Calculated properties

formula  symmetry  system  functional  remark  result
F_O defect in a-In-Ga-Zn-O with a cation ratio of In:Ga:Zn = 3:2:1  -  O site originally coordinated by Ga (1.97 Å) and three In (2.12, 2.19, 2.22 Å), EF at the CBM, referenced to ½F₂ and ½O₂  HSE06 (relaxed in HSE06)  a learned potential made the glass; not checked against measurements; one site in one model  formation energy (charge +1) -1.03 eV
the reaction SiClN(C(CH3)(NCH3))(CH3)* → Me-amd* + SiCl* on Si-terminated NiSi2(111)  -  Me-amd: N,N'-dimethylacetamidinate  rev-vdW-DF2  -  N-Si distance in the transition state (breaking bond) 2.72 Å; magnitude of the transition state's imaginary frequency (rigid slab) 106 cm-1; net Bader charge on the adsorbate in the transition state -0.68 e; zero-point correction to the forward barrier -0.05 eV
elementary step Me-amd_ads + CH₃CH₂OH_ads → HMe-amd_ads + CH₃CH₂O_ads on the (111) facet of Ir  -  HMe-amd: N,N'-dimethylacetamidine, Me-amd: N,N'-dimethylacetamidinate  RPBE//rev-vdW-DF2  the top lies below the separated reactants or products  activation barrier from the separately adsorbed reactants 0.59 eV
O₂ interstitial in amorphous In-Zn oxide with a cation ratio of In:Zn = 1:5  -  at a site beside a void where it rests at charge 0 as a triplet O2 molecule, with O bonded to Zn at 2.35 Å, Zn at 2.46 Å, and O bonded to Zn at 2.43 Å, Fermi level at the conduction band minimum, against O2 gas  HSE  a learned potential made the glass; not checked against measurements, and a related check on crystals missed; without dispersion; one site in one model  formation energy (charge 0) 2.00 eV; formation energy (charge -1) 1.29 eV; formation energy (charge -2) 0.69 eV
Si₂N₂O in the amorphous state  -  reaction Si-O + H2 → Si-H + H-O of one molecule with one Si-O bond, for one representative 1.65 Å Si–O bond, attacked Si coordinated by 1 O and 3 N, leaving O by 2 Si, Si–O–Si angle 115°  r2SCAN+rVV10  a learned potential made the glass  zero-point correction to the energy of the molecule beside the bond before it reacts (relative to the free gas and the empty glass) 0.16 eV; zero-point correction to the transition-state energy (relative to the free gas and the empty glass) 0.16 eV
isolated neutral Cr–Br atom pair  -  lowest-lying state found, measured from the free-atom dissociation limit  scalar-relativistic MP2  not checked against measurements  interaction energy (0.4 Å apart) 2722.0 eV; interaction energy (0.45 Å apart) 1904.3 eV; interaction energy (0.5 Å apart) 1377.5 eV; interaction energy (0.6 Å apart) 784.7 eV; interaction energy (0.7 Å apart) 475.4 eV; interaction energy (0.8 Å apart) 293.4 eV
bare W(110) surface  -  full inhibitor layer of butylsilane (bound by SiH3(nBu) → SiC4H11* + ½ H2), 1.48 nm² supercell, coverage of 4.7 molecules/nm²  r2SCAN+rVV10  a denser layer of further products may form  mean length of the Si-W bonds to the surface 2.53 Å; mean Bader charge of a molecule's largest adsorbed fragment -0.54 e; change in the cell's dipole moment from the uninhibited surface (positive if its positive end points outward) 1.27 e Å
SnO₂ (P42/mnm) with a substitutional titanium concentration of 1.7×10²¹ cm⁻³ (6.25% of the tin positions)  -  without spin-orbit coupling, periodic arrangement of neutral dopant atoms, undoped bulk r2SCAN cell dimensions  HSE06 on r2SCAN geometries  not checked against measurements  mean energy of the second-lowest Ti d level in the conduction band (above the valence band edge) 4.76 eV; bottom of the second-lowest Ti d level in the conduction band (above the valence band edge) 4.63 eV; top of the second-lowest Ti d level in the conduction band (above the valence band edge) 4.83 eV; filling of the second-lowest Ti d level in the conduction band 0.0 %; share on Ti of the second-lowest Ti d level in the conduction band 84 %
HfRh₃  Pm-3m, #221  J ∥ [001] on (110), single crystal, Fuchs-Sondheimer-type diffuse surfaces with p = 0  r2SCAN + a Boltzmann size-effect model  not checked against measurements; its bulk resistivity comes from a calculation that missed its lab check  thin-film resistivity at 295 K (5 nm thick) 17.5 μΩ cm; thin-film resistivity at 295 K (10 nm thick) 14.4 μΩ cm; thin-film resistivity at 295 K (20 nm thick) 12.8 μΩ cm
dissociative electron attachment to gas-phase GeF₂ yielding F⁻ and GeF  -  -  B2GP-PLYP-D3(BJ)//ωB97X-D3(BJ)  not checked against measurements  thermochemical threshold energy at 0 K 2.27 eV
Si  -  F–Au complex (Fᵢ–Au_{Si}), charge 0, spin 1, about Cs symmetry, nucleus: F with 1 Si at 1.62 Å, part of the defect, 3.01 Å from the atom with the most spin  HSE  the ground state is unsure; in a test radical the isotropic part was over 25% off the all-electron value  principal ¹⁹F hyperfine value (smallest in size) -5.63 MHz; principal ¹⁹F hyperfine value (middle in size) -8.66 MHz; principal ¹⁹F hyperfine value (largest in size) -12.7 MHz; core-polarization part of the isotropic ¹⁹F hyperfine coupling -4.56 MHz
gas-phase reaction MoOF4 + SiH(OSiH3)3 → MoO(Si(OSiH3)3)F3 + HF  -  second reactant: a molecular model of a hydride; surface modeled: silica  ωB97M-V//ωB97X-D3(BJ)  another of the model's groups binds in the highest saddle, which may lie too low  Eckart tunneling factor at the highest transition state (100 °C) 2.1; Eckart tunneling factor at the highest transition state (200 °C) 1.6; Eckart tunneling factor at the highest transition state (300 °C) 1.3; Eckart tunneling factor at the highest transition state (400 °C) 1.2
gas-phase reaction SiH(CH3)3 → SiH(CH3)2 + CH3  -  -  a collision-limit estimate on ωB97M-V//PBE0-D3(BJ) with Lindemann falloff  not checked against measurements  log10 of an upper bound on the rate constant in s⁻¹ (300 °C, in 100 Pa of N2) -16.6
H-Ge(110) surface with each top Ge atom singly terminated  -  etch step (*Ge)(*GeH)2GeH + HBr(g) → (*Ge)(*GeH)2GeBr + H2(g) (HBr replacing H), 1.36 nm² supercell  HSE06-D3(BJ)//r2SCAN+rVV10  not checked against measurements  adsorption energy before reaction (negative if bound) -0.22 eV; reaction energy (from the separated reactants to the separated products) -0.92 eV; reaction energy (from the separated reactants to the adsorbed products, before desorption) -0.36 eV
hexagonal La₂O₃  P-3m1, #164  Mn-for-La substitution (Mn_{La}), N↑ − N↓ equivalent to 2 μB at q = +4 and 1 μB at q = +3  HSE  the spin is unsure; may be a broken-symmetry spin state; the host itself traps this carrier about as well  transition level above valence band (+4/+3) 0.39 eV; transition level below conduction band (+4/+3) 4.84 eV
cubic CdS  F-43m, #216  C-for-Cd substitution (C_{Cd})  HSE  -  transition level above valence band (+2/+1) 1.13 eV; transition level below conduction band (+2/+1) 0.98 eV; transition level above valence band (+1/0) 1.70 eV; transition level below conduction band (+1/0) 0.40 eV
removal of CO from gaseous RhBr(CO)₂ to leave RhBr(CO)  -  -  CCSD(T)//ωB97X-D3(BJ)  not checked against measurements  bond dissociation energy at 0 K 1.97 eV
aqueous conversion of [NbO(O2)(OH)(H2O)3] (distorted pentagonal bipyramidal, singlet, ligand bound by 2 O) to [Nb(O2)(OH)3(H2O)] (trigonal prismatic, singlet, ligand bound by 2 O)  -  balanced by liquid water; ligand, in any protonation state: peroxide  ωB97M-V/SMD//B3LYP-D4 with no outer waters  not checked against measurements  standard Gibbs energy change at 25 °C -6.0 kJ/mol
ScAl₇N₈  Cm, #8  Ga-for-Al substitution (Ga_{Al}), ordered alloy, Wyckoff position 2a, coordinated by 4 N at an average distance of 1.91 Å  HSE  this charge state isn't settled  distance from the Ga atom to its nearest neighbour, N (charge +1) 1.92 Å; displacement of the Ga atom from the lattice site (charge +1) 0.06 Å; distance from the Ga atom to its nearest neighbour, N (charge 0) 1.92 Å; displacement of the Ga atom from the lattice site (charge 0) 0.01 Å
Si dangling bond (two Si and one O back bonds) near the interface of HfO₂ on Si(001) with a SiO₂ interlayer  -  0.5 Å into the Si from interface 4, the lower (001) face of Si against SiO2, total charge 0, reaction: Si-H + NH3 → Si-NH2 + H2  HISS  one path at one site in one model; the products have a lower arrangement; not checked against measurements  reverse barrier 1.17 eV
scission of surface-bound CH₃OH into surface-bound CH₃ and OH on Ni(111)  -  -  rev-vdW-DF2  not checked against measurements  reaction energy (each species adsorbed separately) -0.69 eV
one Hf atom on free-standing pristine graphene  -  -  rev-vdW-DF2 on r2SCAN+rVV10 geometries  the same calculation in r2SCAN+rVV10 missed its lab check  binding energy (at its deepest site, against the free atom, positive if bound) 1.62 eV; energy relative to the free atom (at the transition state for passing through) 4.58 eV
gaseous BaF  -  name: barium monofluoride  binary-encounter-Bethe (BEB) theory on Hartree-Fock orbitals with an ωB97M-V threshold  not checked against measurements; too low, as an outer core shell is left out  electron-impact ionization rate coefficient (Maxwellian electrons, kT = 2 eV) 7.9e-15 m³/s; electron-impact ionization rate coefficient (Maxwellian electrons, kT = 3 eV) 2.1e-14 m³/s; electron-impact ionization rate coefficient (Maxwellian electrons, kT = 5 eV) 5.2e-14 m³/s; electron-impact ionization rate coefficient (Maxwellian electrons, kT = 10 eV) 1.1e-13 m³/s
gas-phase reaction Ir(MeCp)(chd) → IrH(chd) + cyclo[C(CH2)CHCHCHCH]  -  chd: 1,3-cyclohexadiene  transition-state theory on r2SCAN-D4//PBE0-D3(BJ) with Lindemann falloff  the same calculation in ωB97M-V missed its lab check on main-group rates; the saddle lies below the separated products; a bond opens before this saddle, over an unknown barrier  log10 of an upper bound on the rate constant in s⁻¹ (300 °C, in 100 Pa of N2) -12.8